Within r2SCAN + a Boltzmann size-effect model, AlB2-type ScB2 in P6/mmm ((0001) top surface, current in that plane and perpendicular to [11-20], single crystal with fully diffuse surfaces) (remark: not checked against measurements; its bulk resistivity comes from a calculation that missed its lab check) is found to have a square-wire resistivity at 295 K (5 nm wide) of 26.2 μΩ cm, a square-wire resistivity at 295 K (10 nm wide) of 17.3 μΩ cm and a square-wire resistivity at 295 K (20 nm wide) of 12.6 μΩ cm.